DFT results

DD-RSH-CAM run on chalcopyrite-type CuPN2, N-site O finished: transition level above valence band (+1/-1) = 2.81 eV, transition level below conduction band (+1/-1) = 1.32 eV
HSE06 hybrid DFT run on SrCa5S6 (C2/m), La on Sr's site (remark: further charges may be stable) finished: transition level above valence band (+1/0) = 3.38 eV, transition level below conduction band (+1/0) = 0.05 eV
r2SCAN with HSE06 band edges run on M-type TbTaO4, O vacancy, frac. coords [0.24, 0.47, 0.21], Wyckoff symbol 8f (remark: 4f levels left out) finished: transition level above valence band (-1/-2) = 5.60 eV, transition level below conduction band (-1/-2) = 0.11 eV
r2SCAN with HSE06 band edges run on MoO3 (#33), native O interstitial finished: transition level above valence band (+2/+1) = 0.98 eV, transition level below conduction band (+2/+1) = 2.10 eV, transition level above valence band (+1/0) = 1.88 eV, transition level below conduction band (+1/0) = 1.20 eV, transition level above valence band (0/-2) = 2.30 eV, transition level below conduction band (0/-2) = 0.78 eV
HSE06 hybrid DFT run on 3C-SiC (#216), H-H pair (H_i–H_i) finished: transition level above valence band (+2/0) = 0.86 eV, transition level below conduction band (+2/0) = 1.37 eV
HSE06 hybrid DFT run on HfS2 (Fd-3m), interstitial H finished: transition level above valence band (+1/0) = 1.43 eV, transition level below conduction band (+1/0) = 0.00 eV
r2SCAN+rVV10 with HSE06 band edges run on CuGa2AsTe2 (I-4m2), Mg on Cu's site finished: transition level above valence band (+1/0) = 0.93 eV, transition level below conduction band (+1/0) = 0.01 eV
HSE06 hybrid DFT run on Hf2ON2 (#139), native O interstitial (remark: further charges may be stable) finished: transition level above valence band (0/-2) = 1.91 eV, transition level below conduction band (0/-2) = 1.11 eV
HSE06 hybrid DFT run on Ba3Zr2O7 (I4/mmm), K on Ba's site, site 4e at 0 0 0.19 finished: transition level above valence band (+1/-1) = 0.73 eV, transition level below conduction band (+1/-1) = 3.95 eV
DD-RSH-CAM run on Lu3Ga5O12 (Ia-3d), interstitial Ga (remark: further charges may be stable) finished: transition level above valence band (+3/+1) = 5.17 eV, transition level below conduction band (+3/+1) = 1.49 eV, transition level above valence band (+1/0) = 6.63 eV, transition level below conduction band (+1/0) = 0.03 eV
r2SCAN meta-GGA run on beta-Si3N4, Mg-Mg pair (Mg_Si–Mg_Si) (remark: Mg_Si–Mg_Si(-4) may not be converged) finished: transition level above valence band (-3/-4) = 2.61 eV
r2SCAN+rVV10 with HSE06 band edges run on alpha-Hf(HPO4)2·H2O, O-site Cl, on the 4e position, fractional coordinates 0.27, 0.72, 0.77 finished: transition level above valence band (+1/-1) = 4.33 eV, transition level below conduction band (+1/-1) = 3.35 eV
HSE06 hybrid DFT run on C15H15NO8 (#2), O-site Cl, lattice site 2i, frac. coords [0.24, 0.18, 0.46] finished: transition level above valence band (+1/0) = 0.47 eV, transition level below conduction band (+1/0) = 2.80 eV, transition level above valence band (0/-1) = 2.50 eV, transition level below conduction band (0/-1) = 0.77 eV
r2SCAN with HSE06 band edges run on hexagonal WSi2 (P6222), Sb on Si's site finished: transition level above valence band (+1/0) = 0.44 eV, transition level below conduction band (+1/0) = 0.00 eV
r2SCAN with HSE06 band edges run on monoclinic ZrO2, Zr vacancy (remark: further charges may be stable) finished: transition level above valence band (+2/+1) = 0.16 eV, transition level below conduction band (+2/+1) = 5.05 eV, transition level above valence band (+1/0) = 0.89 eV, transition level below conduction band (+1/0) = 4.32 eV, transition level above valence band (0/-4) = 1.90 eV, transition level below conduction band (0/-4) = 3.31 eV
r2SCAN+rVV10 with HSE06 band edges run on stibnite Sb2S3 (Pnma), Cr on Sb's site, site 4c at 0.35 0.25 0.96 finished: transition level above valence band (0/-1) = 1.37 eV, transition level below conduction band (0/-1) = 0.45 eV